{"formula": "delafossite copper aluminum dioxide", "sg": "R-3m", "xc": "r2SCAN", "orientationally averaged coefficient of linear thermal expansion αL at 300 K from fully quasiharmonic r²SCAN calculations [ppm/K]": 6.6, "percentage of the positive CTE contribution offset by negative-Grüneisen modes at 300 K (r2SCAN) [%]": 0.00, "r2SCAN-calculated κph/CLTE at T = 300 K [MW/m]": 9.43, "lab value": "linear thermal expansion coefficient 4.1 10⁻⁶/K (delafossite, along c, 298 to 1273 K)"}
{"formula": "chalcopyrite As₂BeGe", "xc": "r2SCAN+rVV10", "theoretical bandgap [eV]": 0.88}
{"formula": "Pd₂Pt", "sg": "Immm", "xc": "optB86b-vdW", "E_f [eV atom⁻¹]": -0.02}
{"formula": "CoHf₂MgNi₂Sb₃", "sg": "I-4m2", "xc": "r2SCAN", "net magnetization [Bohr magnetons per atom]": 0.00}
{"formula": "CdMg₂O₈V₂", "sg": "P2₁/c", "case": "temperature: 300", "xc": "r2SCAN", "lattice thermal conductivity along the most conductive direction at 300 K (BTE, r2SCAN) [W/(m·K)]": 1.52, "κL (avg., isotopically pure, 300 K, r2SCAN-BTE) [W/(m·K)]": 1.31, "fractional four-phonon contribution to the inverse lifetime of heat-carrying phonons at 300 K from Boltzmann transport theory at the r2SCAN level [%]": 23.6, "r2SCAN BTE mean free path Λ50 at 50% thermal conductivity accumulation at 300 K [nm]": 1.1, "κ_lat along the a axis at 300 K from the phonon Boltzmann equation in r2SCAN [W/(m·K)]": 1.20, "lattice contribution to the thermal conductivity along b at 300 K (Boltzmann transport, r2SCAN meta-GGA) [W/(m·K)]": 1.21}
{"formula": "Pb₄Se₅Sr", "sg": "P4/mmm", "xc": "r2SCAN+rVV10", "theoretical bandgap [eV]": 0.80}
{"formula": "Cu₂S₂Se₂SiZn", "sg": "C2", "xc": "AMSET without the carriers' screening of phonons (r2SCAN's bands fitted to HSE06's, with spin-orbit coupling)", "fraction of electron scattering due to polar phonons in the pure crystal at 600 K [%]": 94, "n-type power factor anisotropy at 600 K (AMSET, best-axis peak over worst-axis value at the same doping)": 1.2, "n-type PF_max at 600 K (AMSET, best axis) [μW/(cm K²)]": 6.1, "electrical conductivity σ calculated with AMSET for 10¹⁹ cm⁻³ electron doping at 600 K [S/cm]": 149, "AMSET-calculated mobility at 600 K for an electron concentration of 10¹⁹ cm⁻³ [cm2/V·s]": 93}
{"formula": "CoFeSi₄", "sg": "R-3m", "xc": "r2SCAN", "ρ [g/cm^3]": 4.96, "signed distance to the hull of all other phases (positive above) [meV/atom]": 103, "crystal binding energy relative to isolated atoms [eV atom⁻¹]": 4.92, "electronic density of states at the Fermi level N(EF) [per eV per atom]": 0.52}
{"formula": "Ba₆CeO₈", "sg": "Fm-3m", "case": "temperature: 300", "xc": "Boltzmann equation in r2SCAN", "average κL at 300 K (BTE, r2SCAN) [W/(m·K)]": 1.72, "smallest principal value of the lattice thermal conductivity tensor at 300 K from the Boltzmann transport equation with r²SCAN [W/(m·K)]": 1.72, "highest-to-lowest directional ratio of lattice thermal conductivity κl at 300 K obtained by solving the BTE with r2SCAN force constants": 1.00, "r2SCAN average phonon linewidth-to-frequency ratio at 300 K [%]": 6.9, "r2SCAN coherence fraction κC/(κP + κC) at 300 K [%]": 21}
{"formula": "VAl3B8", "sg": "P6/mmm", "xc": "r2SCAN", "net magnetization [Bohr magnetons per atom]": 0.00}
{"formula": "Ca₆Li₂O₁₁Sc₄", "sg": "P-3m1", "xc": "r2SCAN", "E_f [eV atom⁻¹]": -2.97}
{"formula": "ordered ZrSe₂.₅S₀.₅", "sg": "Pm", "case": "carriers: electrons", "xc": "HSE06 with spin-orbit coupling where it matters, over all directions", "effective mass of electrons [mₑ]": 0.34}
{"formula": "C₂Na₃Pd", "sg": "R-3m", "xc": "vdW-DF-cx", "E_f [eV atom⁻¹]": 0.19}
{"formula": "BaCu₂KSb₂", "sg": "Pnnm", "xc": "r2SCAN+rVV10", "shear modulus [GPa]": 25, "Young's modulus [GPa]": 62}
{"formula": "As₉P₂Rb₃", "sg": "Pbcn", "xc": "r2SCAN+rVV10", "remark": "without LO-TO splitting", "highest-frequency Γ mode without LO–TO splitting [1/cm]": 324}
{"formula": "AlB2-type DyGa₂", "xc": "r2SCAN", "shear modulus [GPa]": 64, "Young's modulus [GPa]": 153}
{"formula": "AuBSe2", "sg": "Pna21", "xc": "HSE06", "cell volume per atom [Å3/atom]": 19.7}
{"formula": "Bi₄Na₉Tl₃", "sg": "Pm-3m", "xc": "HSE06", "remark": "without spin-orbit coupling", "theoretical bandgap [eV]": 0.31}
{"formula": "Ag₂Cr₃Hf₄O₂₄Si₃", "sg": "C2", "xc": "r2SCAN", "cell volume per atom [Å3/atom]": 15.5}
{"formula": "aluminium orthovanadate", "sg": "C2/m", "xc": "r2SCAN+U", "remark": "without LO-TO splitting", "highest-frequency Γ mode without LO–TO splitting [1/cm]": 980}
{"formula": "Mo2Re2N", "sg": "R-3m", "xc": "vdW-DF-cx", "E_f [eV atom⁻¹]": -0.21}
{"formula": "NdOBr", "sg": "P4/nmm", "xc": "r2SCAN+rVV10", "E_f [eV atom⁻¹]": -3.21}
{"formula": "TiV2O7", "sg": "P1", "xc": "r2SCAN+U", "ρ [g/cm^3]": 3.62, "signed distance to the hull of all other phases (positive above) [meV/atom]": 53}
{"formula": "behierite (tantalum orthoborate)", "case": "temperature: 300, grain: 1000", "xc": "Boltzmann equation in r2SCAN", "average κL at 300 K (BTE, r2SCAN) [W/(m·K)]": 46.14, "smallest principal value of the lattice thermal conductivity tensor at 300 K from the Boltzmann transport equation with r²SCAN [W/(m·K)]": 43.16, "highest-to-lowest directional ratio of lattice thermal conductivity κl at 300 K obtained by solving the BTE with r2SCAN force constants": 1.21, "mean relative phonon linewidth at 300 K (BTE, r2SCAN) [%]": 0.65, "off-diagonal share of the lattice thermal conductivity at 300 K from r2SCAN Boltzmann transport [%]": 0.99, "r2SCAN-BTE mean phonon thermal conductivity κph at 300 K with 1000 nm grains [W/(m·K)]": 35.26}